DFT results

Within PET-OMat-S (machine-learned potential), a (001) slab of orthorhombic ZnCu6Pt5 in Immm, orthorhombic (17.1 Å slab) is found to have a surface energy σ of 1.7 J/m2.
Within DFT-PBEsol, a (11-20) slab of rhombohedral CeNaSe2 in R-3m, rhombohedral (12.7 Å slab) is found to have a surface energy σ of 0.7 J/m2.
Within DFT-HSE06, a (100) slab of orthorhombic CoHfSi3 in Cmmm, orthorhombic (7.6 Å slab) (remark: doubtful: it includes the strain energy of another functional's geometry) is found to have a surface energy σ of 2.1 J/m2.
Within DFT-r2SCAN, the (110) surface of ZnSnBi2 in I-42d (6.9 Å film) is found to have a surface energy σ of 0.4 J/m2.
Within DFT-PBEsol, a (010) slab of monoclinic Pt2RhGe4 in C2/m, monoclinic (6.7 Å slab) is found to have a surface energy σ of 1.4 J/m2.
A (010) slab of orthorhombic Bi2CdCa2 in Cmc2_1, orthorhombic (17.5 Å slab) was studied in DFT-PBEsol, where its surface energy σ equals 0.6 J/m2.
A (11-20) slab of hexagonal YCaS2 in P6_3/mmc, hexagonal (7.7 Å slab) was studied in SevenNet-0 (machine-learned potential), where its surface energy σ equals 0.7 J/m2.
Within DFT-PBEsol, a (11-20) slab of trigonal YLi3As2 in P-3m1, trigonal (12.6 Å slab) is found to have a surface energy σ of 1.0 J/m2.